Calculated properties

Formula, Space group, System, Theory, Result
Cu3In2AlO6, C2/m, +4.5% uniaxial strain along [001], PBEsol0, calculated bandgap energy 2.58 eV
Ca2SbH, P-6m2, at 6 GPa, LDA, electron band mass 1.20 mₑ
γ-tritin tetranitride, -, -, PBEsol, average volume per atom 13.2 Å³/atom
Co3Cu intermetallic, C2/m, -, PBEsol, net magnetic moment μ 1.23 μ_B/atom